Relaxed structures from a DFT study of the reaction N-Zr(C5H5)(NH2)2* + NH3 → N-Zr(NH2)3* + CpH (co-reactant's ligand exchange; following N-H* + ZrCp(NMe2)3 → N-Zr(C5H5)(NMe2)2* + HNMe2 and then N-Zr(C5H5)(NMe2)2* + NH3 → N-Zr(C5H5)(NH2)(NMe2)* + HNMe2 and then N-Zr(C5H5)(NH2)(NMe2)* + NH3 → N-Zr(C5H5)(NH2)2* + HNMe2; the grafted Zr is bonded to one NH of the surface) on β-Si3N4(0001) with 6.0 NH2 and 6.0 NH per nm²

They can include metastable forms, forms that only their symmetry keeps from distorting, and reference structures, such as a clean host or a free molecule. Many lattices were held, and may come from another functional. Learned potentials proposed many of the starting structures, and made any amorphous part.

A slab (50 H, 72 N, 45 Si and 1 Zr atoms), relaxed in r2SCAN+rVV10 with the first 60 atoms held:
168
Lattice="13.1581 0 0 -6.5791 11.3953 0 0 0 27.5" pbc="T T F"
H 10.907 0.976 6
H 6.859 1.361 6
H 1.971 1.461 6
H 4.328 4.775 6
H 0.28 5.159 6
H 8.55 5.26 6
H -2.251 8.573 6
H 6.859 8.958 6
H 1.971 9.058 6
H 4.546 1.866 6.36
H -0.657 2.727 6.36
H 9.268 3.005 6.359
H -2.033 5.664 6.36
H 5.922 6.525 6.36
H 2.69 6.803 6.359
H 4.546 9.463 6.36
H -0.657 10.323 6.36
H -3.89 10.602 6.359
N 8.772 0 7.197
Si 10.487 0.212 7.197
Si 7.731 1.378 7.197
Si 1.52 2.207 7.197
N -0.203 2.392 7.197
N 4.609 2.426 7.197
N 8.752 2.779 7.197
N 2.193 3.798 7.197
Si 3.908 4.011 7.197
Si 1.152 5.177 7.197
Si 8.099 6.006 7.197
N -1.97 6.225 7.197
N 6.376 6.19 7.197
N 2.173 6.577 7.197
N -4.386 7.597 7.197
Si -2.672 7.809 7.197
Si 7.731 8.975 7.197
Si 1.52 9.804 7.197
N -0.203 9.989 7.197
N 4.609 10.023 7.197
N -4.406 10.375 7.197
N 4.386 0 8.649
N 10.985 1.02 8.649
N 1.97 1.372 8.649
N 6.782 1.406 8.649
Si 5.059 1.591 8.649
Si -1.152 2.42 8.649
Si 9.251 3.586 8.649
N -2.193 3.798 8.649
N 4.406 4.818 8.649
N 0.203 5.205 8.649
N 8.549 5.171 8.649
Si -1.52 5.39 8.649
Si 5.427 6.218 8.649
Si 2.672 7.384 8.649
N 4.386 7.597 8.649
N -2.173 8.617 8.649
N 1.97 8.969 8.649
N 6.782 9.003 8.649
Si 5.059 9.188 8.649
Si -1.152 10.017 8.649
Si -3.908 11.183 8.649
N 8.771 0 10.132
Si 10.492 0.2 10.1
Si 7.736 1.39 10.102
Si 1.506 2.207 10.104
N -0.219 2.39 10.095
N 4.616 2.412 10.095
N 8.759 2.791 10.094
N 2.192 3.798 10.138
Si 3.914 3.998 10.104
Si 1.158 5.189 10.104
Si 8.084 6.006 10.101
N -1.962 6.211 10.095
N 6.36 6.187 10.094
N 2.181 6.59 10.091
N -4.386 7.597 10.133
Si -2.664 7.797 10.102
Si 7.739 8.988 10.102
Si 1.505 9.805 10.101
N -0.219 9.99 10.094
N 4.619 10.011 10.094
N -4.399 10.391 10.094
Si 2.673 7.401 11.548
N 4.386 0.002 11.647
N 10.989 1.002 11.555
N 1.948 1.376 11.562
N 6.793 1.423 11.557
Si 5.072 1.591 11.559
Si -1.166 2.409 11.552
Si 9.245 3.601 11.554
N 10.964 3.798 11.646
N 4.409 4.797 11.558
N 0.217 5.221 11.559
N 8.531 5.173 11.554
Si -1.502 5.384 11.555
Si 5.415 6.202 11.556
N 4.391 7.597 11.64
N -2.164 8.598 11.556
N 1.953 8.973 11.553
N 6.797 9.021 11.556
Si 5.077 9.182 11.553
Si -1.163 10.007 11.555
Si -3.911 11.198 11.556
N -0.163 2.427 12.934
N 4.549 2.454 12.94
N 8.756 2.72 12.935
N -2.027 6.244 12.936
N 6.427 6.224 12.932
N 2.192 6.523 12.924
N -0.158 10.019 12.936
N 4.558 10.044 12.935
N -4.39 10.309 12.934
Si 10.472 0.221 13.012
Si 7.722 1.361 13.018
Si 1.533 2.209 13.026
Si 3.894 4.033 13.033
Si 1.145 5.178 13.032
Si 8.117 6.007 13.016
Si -2.681 7.823 13.018
Si 7.726 8.956 13.017
Si 1.535 9.802 13.016
N 2.183 3.8 13.214
N -4.384 7.595 13.183
N 2.19 11.393 13.182
H 4.14 1.821 13.628
H 9.51 2.681 13.621
H -0.537 3.056 13.641
H -2.47 5.613 13.607
H 2.952 6.476 13.605
H 6.085 6.899 13.617
H 4.135 9.409 13.614
H -3.622 10.246 13.606
H -0.495 10.7 13.618
H 1.795 0.36 14.426
N 10.925 1.107 14.433
N 2.061 1.338 14.424
N 6.719 1.297 14.423
N 4.344 4.948 14.415
N 8.68 5.168 14.421
H -0.528 5.943 14.392
N -2.231 8.72 14.425
N 6.723 8.892 14.422
N 2.093 8.964 14.422
N 0.212 5.241 14.473
H 1.784 8.007 14.536
H -1.248 8.927 14.541
H 6.046 9.634 14.543
H 11.918 1.258 14.569
H 6.049 2.045 14.551
H 8.349 4.221 14.551
H 5.317 5.172 14.557
H 10.511 0.718 15.272
H 7.209 1.088 15.283
H 1.81 1.766 15.309
H 3.845 4.761 15.278
H 8.609 5.703 15.277
H -2.636 8.371 15.284
H 7.22 8.7 15.282
H 2.002 9.489 15.282
H -1.598 2.83 16.079
H 3.069 3.123 16.224
Zr 0.595 4.479 16.338
N -0.749 2.96 16.62
N 2.495 3.757 16.769
H -0.625 2.155 17.223
H 2.942 3.885 17.67
N 0.147 5.903 17.748
H 0.541 6.837 17.752
H -0.543 5.845 18.485

A slab (50 H, 72 N, 45 Si and 1 Zr atoms), relaxed in r2SCAN+rVV10 with the first 60 atoms held:
168
Lattice="13.1581 0 0 -6.5791 11.3953 0 0 0 27.5" pbc="T T F"
H 10.907 0.976 6
H 6.859 1.361 6
H 1.971 1.461 6
H 4.328 4.775 6
H 0.28 5.159 6
H 8.55 5.26 6
H -2.251 8.573 6
H 6.859 8.958 6
H 1.971 9.058 6
H 4.546 1.866 6.36
H -0.657 2.727 6.36
H 9.268 3.005 6.359
H -2.033 5.664 6.36
H 5.922 6.525 6.36
H 2.69 6.803 6.359
H 4.546 9.463 6.36
H -0.657 10.323 6.36
H -3.89 10.602 6.359
N 8.772 0 7.197
Si 10.487 0.212 7.197
Si 7.731 1.378 7.197
Si 1.52 2.207 7.197
N -0.203 2.392 7.197
N 4.609 2.426 7.197
N 8.752 2.779 7.197
N 2.193 3.798 7.197
Si 3.908 4.011 7.197
Si 1.152 5.177 7.197
Si 8.099 6.006 7.197
N -1.97 6.225 7.197
N 6.376 6.19 7.197
N 2.173 6.577 7.197
N -4.386 7.597 7.197
Si -2.672 7.809 7.197
Si 7.731 8.975 7.197
Si 1.52 9.804 7.197
N -0.203 9.989 7.197
N 4.609 10.023 7.197
N -4.406 10.375 7.197
N 4.386 0 8.649
N 10.985 1.02 8.649
N 1.97 1.372 8.649
N 6.782 1.406 8.649
Si 5.059 1.591 8.649
Si -1.152 2.42 8.649
Si 9.251 3.586 8.649
N -2.193 3.798 8.649
N 4.406 4.818 8.649
N 0.203 5.205 8.649
N 8.549 5.171 8.649
Si -1.52 5.39 8.649
Si 5.427 6.218 8.649
Si 2.672 7.384 8.649
N 4.386 7.597 8.649
N -2.173 8.617 8.649
N 1.97 8.969 8.649
N 6.782 9.003 8.649
Si 5.059 9.188 8.649
Si -1.152 10.017 8.649
Si -3.908 11.183 8.649
N 8.771 0 10.132
Si 10.492 0.2 10.1
Si 7.736 1.39 10.102
Si 1.506 2.207 10.104
N -0.219 2.39 10.095
N 4.616 2.412 10.095
N 8.759 2.791 10.094
N 2.192 3.798 10.137
Si 3.914 3.998 10.104
Si 1.158 5.189 10.104
Si 8.084 6.007 10.101
N -1.962 6.211 10.094
N 6.36 6.187 10.094
N 2.181 6.59 10.091
N -4.386 7.597 10.133
Si -2.664 7.797 10.102
Si 7.739 8.988 10.102
Si 1.505 9.805 10.101
N -0.219 9.99 10.094
N 4.619 10.011 10.094
N -4.399 10.391 10.094
Si 2.673 7.401 11.549
N 4.386 0.002 11.647
N 10.989 1.003 11.555
N 1.948 1.376 11.562
N 6.793 1.422 11.557
Si 5.072 1.591 11.559
Si -1.166 2.41 11.552
Si 9.245 3.601 11.554
N 10.963 3.799 11.646
N 4.409 4.797 11.558
N 0.217 5.223 11.559
N 8.532 5.174 11.554
Si -1.502 5.385 11.555
Si 5.415 6.202 11.556
N 4.391 7.597 11.64
N -2.164 8.598 11.556
N 1.953 8.973 11.553
N 6.797 9.021 11.556
Si 5.078 9.182 11.553
Si -1.163 10.007 11.555
Si -3.911 11.198 11.556
N -0.162 2.427 12.934
N 4.551 2.455 12.94
N 8.756 2.721 12.936
N -2.029 6.243 12.937
N 6.426 6.221 12.932
N 2.191 6.524 12.926
N -0.158 10.019 12.936
N 4.559 10.044 12.934
N -4.391 10.311 12.935
Si 10.473 0.221 13.011
Si 7.722 1.362 13.019
Si 1.533 2.211 13.025
Si 3.895 4.033 13.033
Si 1.146 5.178 13.032
Si 8.116 6.007 13.016
Si -2.681 7.823 13.017
Si 7.726 8.956 13.018
Si 1.536 9.802 13.016
N 2.184 3.801 13.206
N -4.384 7.595 13.182
N 2.191 11.393 13.182
H 4.144 1.823 13.631
H 9.509 2.684 13.623
H -0.536 3.057 13.641
H -2.482 5.612 13.601
H 2.952 6.476 13.605
H 6.082 6.893 13.619
H 4.136 9.41 13.614
H -3.623 10.247 13.607
H -0.495 10.701 13.618
H 1.794 0.366 14.433
N 10.929 1.105 14.433
N 2.058 1.346 14.429
N 6.72 1.296 14.424
N 4.339 4.946 14.416
N 8.683 5.17 14.42
H -0.547 5.924 14.372
N -2.233 8.721 14.424
N 6.723 8.892 14.423
N 2.093 8.965 14.422
N 0.207 5.238 14.469
H 1.787 8.007 14.541
H -1.249 8.926 14.543
H 6.049 9.635 14.548
H 11.924 1.247 14.567
H 6.051 2.044 14.555
H 8.352 4.224 14.557
H 5.312 5.166 14.571
H 10.516 0.711 15.272
H 7.21 1.082 15.283
H 1.782 1.775 15.306
H 3.825 4.767 15.272
H 8.623 5.708 15.276
H -2.64 8.373 15.283
H 7.22 8.693 15.282
H 2.014 9.492 15.282
H -1.578 2.786 16.081
H 3.025 3.152 16.291
Zr 0.56 4.514 16.353
N -0.743 2.957 16.633
N 2.471 3.835 16.798
H -0.611 2.179 17.269
H 2.944 4.035 17.672
N 0.09 5.953 17.74
H 0.414 6.913 17.687
H -0.57 5.884 18.505

A slab (50 H, 72 N, 45 Si and 1 Zr atoms), relaxed in r2SCAN+rVV10 with the first 60 atoms held:
168
Lattice="13.1581 0 0 -6.5791 11.3953 0 0 0 27.5" pbc="T T F"
H 10.907 0.976 6
H 6.859 1.361 6
H 1.971 1.461 6
H 4.328 4.775 6
H 0.28 5.159 6
H 8.55 5.26 6
H -2.251 8.573 6
H 6.859 8.958 6
H 1.971 9.058 6
H 4.546 1.866 6.36
H -0.657 2.727 6.36
H 9.268 3.005 6.359
H -2.033 5.664 6.36
H 5.922 6.525 6.36
H 2.69 6.803 6.359
H 4.546 9.463 6.36
H -0.657 10.323 6.36
H -3.89 10.602 6.359
N 8.772 0 7.197
Si 10.487 0.212 7.197
Si 7.731 1.378 7.197
Si 1.52 2.207 7.197
N -0.203 2.392 7.197
N 4.609 2.426 7.197
N 8.752 2.779 7.197
N 2.193 3.798 7.197
Si 3.908 4.011 7.197
Si 1.152 5.177 7.197
Si 8.099 6.006 7.197
N -1.97 6.225 7.197
N 6.376 6.19 7.197
N 2.173 6.577 7.197
N -4.386 7.597 7.197
Si -2.672 7.809 7.197
Si 7.731 8.975 7.197
Si 1.52 9.804 7.197
N -0.203 9.989 7.197
N 4.609 10.023 7.197
N -4.406 10.375 7.197
N 4.386 0 8.649
N 10.985 1.02 8.649
N 1.97 1.372 8.649
N 6.782 1.406 8.649
Si 5.059 1.591 8.649
Si -1.152 2.42 8.649
Si 9.251 3.586 8.649
N -2.193 3.798 8.649
N 4.406 4.818 8.649
N 0.203 5.205 8.649
N 8.549 5.171 8.649
Si -1.52 5.39 8.649
Si 5.427 6.218 8.649
Si 2.672 7.384 8.649
N 4.386 7.597 8.649
N -2.173 8.617 8.649
N 1.97 8.969 8.649
N 6.782 9.003 8.649
Si 5.059 9.188 8.649
Si -1.152 10.017 8.649
Si -3.908 11.183 8.649
N 8.771 0 10.132
Si 10.492 0.2 10.1
Si 7.737 1.391 10.102
Si 1.506 2.207 10.104
N -0.219 2.39 10.095
N 4.616 2.412 10.095
N 8.76 2.791 10.094
N 2.192 3.798 10.138
Si 3.914 3.998 10.104
Si 1.158 5.189 10.105
Si 8.084 6.006 10.101
N -1.961 6.211 10.095
N 6.36 6.187 10.094
N 2.182 6.589 10.091
N -4.385 7.597 10.132
Si -2.664 7.797 10.102
Si 7.739 8.988 10.101
Si 1.505 9.805 10.1
N -0.219 9.99 10.094
N 4.619 10.011 10.094
N -4.399 10.391 10.094
Si 2.673 7.401 11.547
N 4.386 0.002 11.646
N 10.989 1.002 11.555
N 1.947 1.376 11.563
N 6.793 1.423 11.557
Si 5.072 1.591 11.559
Si -1.166 2.409 11.552
Si 9.245 3.601 11.554
N -2.194 3.799 11.646
N 4.409 4.797 11.559
N 0.218 5.222 11.56
N 8.532 5.173 11.554
Si -1.501 5.385 11.556
Si 5.415 6.202 11.556
N 4.391 7.597 11.64
N -2.165 8.598 11.556
N 1.953 8.973 11.553
N 6.797 9.021 11.556
Si 5.078 9.183 11.553
Si -1.163 10.007 11.554
Si -3.911 11.198 11.556
N -0.163 2.428 12.934
N 4.55 2.454 12.939
N 8.756 2.721 12.935
N -2.025 6.245 12.937
N 6.427 6.223 12.932
N 2.194 6.522 12.923
N -0.158 10.02 12.936
N 4.558 10.044 12.935
N -4.389 10.309 12.934
Si 10.473 0.221 13.011
Si 7.722 1.362 13.018
Si 1.532 2.209 13.027
Si 3.895 4.033 13.033
Si 1.146 5.179 13.033
Si 8.118 6.006 13.016
Si -2.68 7.823 13.018
Si 7.727 8.955 13.017
Si 1.535 9.803 13.015
N 2.183 3.8 13.214
N -4.383 7.594 13.182
N 2.19 11.393 13.18
H 4.14 1.82 13.627
H 9.509 2.682 13.622
H -0.538 3.056 13.642
H -2.463 5.614 13.611
H 2.953 6.476 13.604
H 6.085 6.898 13.617
H 4.134 9.41 13.614
H -3.621 10.244 13.605
H -0.495 10.701 13.618
H 1.798 0.358 14.425
N 10.924 1.108 14.432
N 2.062 1.337 14.423
N 6.72 1.297 14.424
N 4.345 4.947 14.415
N 8.681 5.168 14.421
H -0.518 5.951 14.401
N -2.233 8.723 14.423
N 6.723 8.891 14.422
N 2.092 8.964 14.42
N 0.216 5.244 14.476
H 1.784 8.006 14.533
H -1.25 8.931 14.541
H 6.046 9.632 14.542
H 11.916 1.258 14.57
H 6.052 2.046 14.553
H 8.348 4.222 14.551
H 5.318 5.17 14.557
H 10.507 0.721 15.271
H 7.212 1.088 15.282
H 1.82 1.763 15.311
H 3.848 4.755 15.279
H 8.609 5.703 15.277
H -2.642 8.38 15.283
H 7.221 8.7 15.282
H 1.996 9.487 15.281
H -1.61 2.847 16.074
H 3.078 3.106 16.217
Zr 0.604 4.469 16.336
N -0.759 2.967 16.614
N 2.501 3.737 16.761
H -0.648 2.164 17.222
H 2.935 3.85 17.671
N 0.179 5.871 17.775
H 0.616 6.785 17.823
H -0.524 5.817 18.5
